{"formula": "low-cristobalite SiO₂(101) (single-silanol coverage: 4.9 nm⁻²)", "case": "band of the O-H stretch of weakly hydrogen-bonded OH bonded to Si (one mode per cell) at the reacting site after the step O-Hf(OMe)3* + H2S → O-Hf(OMe)2(SH)* + MeOH (earlier: Hf(OMe)4 monomer binds at O-H and loses OMe as MeOH), lateral cell size 1.6 nm²", "xc": "r2SCAN+rVV10", "remark": "not checked against measurements; the product may have lower forms", "IR band intensity per simulation cell (electric field along the surface normal) [km/mol]": 160}